Simulation summary

crystal	symmetry	functional	low-frequency dielectric constant
hexagonal antiperovskite Ba3SbN	-	r2SCAN and r2SCAN+rVV10	32
SrYAgSe2S	Cmcm	r2SCAN	16
Hf-Rh-Bi compound HfRhBi	F-43m, No. 216	r2SCAN	25
Bi2Te2Se	P21/m, No. 11	r2SCAN and r2SCAN+rVV10	101
CaSi(BO3)2	R-3	r2SCAN	8
BaCoN3	C2/m	r2SCAN and HSE06	11
thorite (ThSiO4)	-	r2SCAN	12
GeSi2As3	C2/m, No. 12	r2SCAN and r2SCAN+rVV10	11